DFT results

orthorhombic Ba2Au6AlSi (Immm, orthorhombic) by DFT-r2SCAN → absorption cross section per unit volume of a small sphere in water from 400 to 700 nm 25 μm²/μm³, absorption cross section per unit volume of a small sphere in water from 700 to 1350 nm 8.1 μm²/μm³
Ni4AgIn (F-43m) by DFT-r2SCAN → absorption cross section per unit volume of a small sphere in water from 400 to 700 nm 23 μm²/μm³, absorption cross section per unit volume of a small sphere in water from 700 to 1350 nm 4.5 μm²/μm³
trigonal MgZnMnF6 (P-31c, trigonal) by DFT-HSE06 → computed E_g^dir 5.28 eV
rhombohedral Ba2ThP2N6 (R-3m, rhombohedral) by DFT-r2SCAN → atomic volume 17.0 Å³/atom
monoclinic Cs3Pb2CeS6 (C2/m, monoclinic) by r²SCAN+rVV10 → atomic volume 30.6 Å³/atom
tetragonal KMnP (P4/nmm, tetragonal) by DFT-r2SCAN → average Bader charge of K 0.74 e, average Bader charge of Mn 0.86 e, average Bader charge of P -1.59 e
hexagonal Ca2PdSi3 (P6/mmm, hexagonal) by DFT-r2SCAN → reflectivity at 450 nm 42 %, reflectivity at 550 nm 41 %, reflectivity at 633 nm 36 %, reflectivity at 650 nm 35 %
trigonal AcNiIrO6 (P312, trigonal) by r²SCAN+U → electron effective mass for density of states calculations 3.3 m_0, effective density of states in the conduction band at 300 K 1.5e+20 cm^-3, energy of the next same-spin conduction band above the lowest conduction band 0.16 eV, valence-band hole effective mass 6.2 m_0, density of states effective mass of holes 7.7 m_0, effective density of states in the valence band at 300 K 5.4e+20 cm^-3